SiH₂CH₃ on the Si-terminated tetragonal WSi₂(112) surface at an initial O coverage of 12.9 atoms/nm², 1.24 nm² cell by r2SCAN+rVV10//rev-vdW-DF2 (remark: the same calculation in rev-vdW-DF2 missed its lab check on clean surfaces; the surface itself rearranges; an adsorbed state may be short-lived; may include a further rebuilding of the surface) → E_ads − E_ads(clean surface), positive if weaker 0.71 eV
wurtzite gallium(III) nitride [P6₃mc], point defect Re_Ga, charge +2, 2 unpaired electrons, no free-carrier scattering, 1e20 defects/cm³, averaged over directions by r2SCAN + T-matrix and Boltzmann transport (remark: this method missed its lab check on dopants that give free carriers; the defect's scattering is probably a little low; leaves out scattering by the defect's spin or reorientation) → lattice thermal conductivity κL at 300 K including only the force-constant perturbation of the defect 156 W m-1 K-1
gallium zinc oxide (amorphous, 5 Ga per 1 Zn), O atom (bonded to 2 Ga and 1 Zn; 2.87 Å from the defect) at two interstitial H from a split H2 (charge 0; as one H on metal and a hydroxyl; the metals nearest to either H are Ga at 1.6 Å, Ga at 2.4 Å, Ga at 2.5 Å, Zn at 2.8 Å and Ga at 3.0 Å) by r2SCAN meta-GGA (remark: such values missed their lab check; a learned potential made the glass) → C_Q (e²qQ/h) of ¹⁷O 6.00 MHz, ηQ 0.41
m-phase ZrO₂ (P21/c) containing strontium at 6.25% and tantalum at 12.5% of all cations, stress-free, one quasi-random Zr26Ta4Sr2O64 cell by r2SCAN meta-GGA → orientationally averaged static dielectric constant, clamped cell 21.6, smallest principal static relative permittivity, strain-clamped 17.2, intermediate principal component of the static permittivity tensor (clamped) 23.0, highest principal component of the static clamped-strain permittivity 24.7
homogeneous gas-phase protolytic reaction between SiHFI₂ and HF producing SiF₂I₂ and H₂ by ωB97X-D3(BJ) → entropy of reaction at 298 K and 1 bar -30.7 J/(mol K), zero-point energy correction to the reaction enthalpy -12.7 kJ mol⁻¹
reaction AlH(N(CH3)2)2* → AlH(N(CH3)2)* + N(CH3)2* on Al-terminated NiAl(100) by rev-vdW-DF2 (remark: this method missed its lab check) → energy barrier for the surface reaction from the adsorbed initial state 0.87 eV, saddle-point energy with respect to the gaseous reactant -2.58 eV
the gas-phase dissociative ionization e⁻ + SnMe3(NiPr2) → SnMe3 + NiPr2⁺ (rearranged) + 2 e⁻ by r2SCAN-D4//ωB97X-D3(BJ) (remark: not checked against measurements) → thermodynamic threshold energy at 0 K 7.08 eV
magnesium and molybdenum co-doped GaN, rocksalt phase, at 12.5% and 4.17% of the cation sites, respectively, stress-free, one quasi-random Ga40Mg6Mo2N48 cell by r2SCAN+rVV10 (remark: this method missed its lab check) → total energy relative to the wurtzite structure 625.8 meV per formula unit
amorphous In-Zn oxide (In:Zn = 2:1), In atom (neighbours O at 2.05, 2.08 and 2.13 Å; nearest metal Zn at 3.13 Å; 3.08 Å from the defect) with the most spin in its sphere at an O vacancy holding one H (charge 0; as H on metal; the missing O was bonded to 2 In and 2 Zn; nearest metals Zn at 1.8 Å, Zn at 2.1 Å, In at 2.5 Å, In at 2.8 Å and In at 3.1 Å) by LAK on r2SCAN geometries (remark: a learned potential made the glass; it may ionize in a larger cell; this form is never the stable one in HSE06) → spin-up minus spin-down s-electron count in the atomic PAW sphere 0.135 electrons, l = 1 projected spin population in the atom's PAW augmentation sphere 0.080 electrons, l = 2 spin population in the atom's PAW augmentation sphere 0.003 electrons
Zn-O bond-breaking step in the etching of In, Ga, Zn or Sn oxide (e.g. IGZO or ITO, modeled by the Zn(OH)(H₂O)₂-OZn(OH)(H₂O)₂ cluster) by aqueous H₂PO₄⁻, 3 further explicit waters, etchant at 1 mol/L, a path on which the metal first binds the new group by r2SCAN-D4/SMD//B3LYP-D4 (remark: this method missed its lab check; the change with temperature is unreliable; the metal has fewer neighbors than in many solids, so may react far more easily than its film; the metal may hold too few waters; ωB97M-V's barriers on metals are below measured ones; forms with a further bridge, which can be much lower, were left out) → log10 of the pseudo-first-order Eyring rate constant per bond in s⁻¹ at 80 °C and 1 mol/L etchant 10.1, log10 of the pseudo-first-order Eyring rate constant per bond in s⁻¹ at 160 °C and 1 mol/L etchant 10.6
1L MgCl₂ on 1L ZrS₂ with parallel alignment and AbC-AbC stacking order, sites lettered from the bottom, anions in capitals, strained to a common lattice by HSE06 on r2SCAN+rVV10 geometries (remark: not checked against measurements) → Γ-point valence band edge referenced to the upper vacuum level -7.003 eV, wavefunction weight on layer 1 from the bottom at the valence band edge Ev 100 %, wavefunction weight on layer 2 from the bottom at the valence band edge Ev 0.00 %, E_CBM(M) − E_vac (top side) -5.061 eV, layer 1 contribution to the CBM (layers counted from the bottom) 100 %, layer 2 contribution to the CBM (layers counted from the bottom) 0.00 %
hydroxylated anatase TiO2(001), with 4.7 terminal OH per nm², reaction O-H* + TiI4 → O-TiI3* + HI (first ligand exchange), 1.28 nm² cell by RPBE//r2SCAN+rVV10 (remark: not checked against measurements) → reaction energy from separated reactants to separated products 0.52 eV, energy change from the separated reactants to the separated products, at the energetically preferred site found 0.41 eV, ΔE_rxn from the separated reactants to the adsorbed products, prior to desorption 0.63 eV, product desorption energy -0.11 eV